- indium mononitride: PET-OMAD-S+D3(BJ) (machine-learned potential) bulk modulus 139 GPa [experiment: bulk modulus = 125.5 GPa (wurtzite, fitted with unusually high pressure derivative 12.7, angle-dispersive X-ray diffraction)]
- YTaAg2Cu8 in R3m: SevenNet-l3i5 (machine-learned potential) bulk modulus 131 GPa
- NbAu3Se4 in P-43m, No. 215: PBE bulk modulus 31 GPa
- R8 elemental silicon: PBE bulk modulus 80 GPa [experiment: bulk modulus = 108 GPa (Si-XII (r8), pressure derivative fixed at 5, compression)]
- Zn2Cd2S3Se in P3m1, No. 156: MACE-MPA-0 (machine-learned potential) bulk modulus 55 GPa
- PbSrZr2O6 in Fm-3m: SevenNet-0 (machine-learned potential) bulk modulus 159 GPa
- Sn3Ge2Si in P3m1, No. 156: PET-OMat-S (machine-learned potential) bulk modulus 45 GPa
- ordered Sc0.5In0.5N in P4/mmm, No. 123: PBEsol bulk modulus 194 GPa
- IrRu2TiO8 in P2/m, No. 10: SevenNet-0 (machine-learned potential) bulk modulus 232 GPa
- MoNb2ZrN4 in P2/m, No. 10: MACE-MPA-0 (machine-learned potential) bulk modulus 333 GPa
- GaRu2 in P63/mmc, No. 194: MACE-MPA-0 (machine-learned potential) bulk modulus 257 GPa
- rock-salt scandium monoarsenide in Fm-3m, No. 225: PBEsol bulk modulus 93 GPa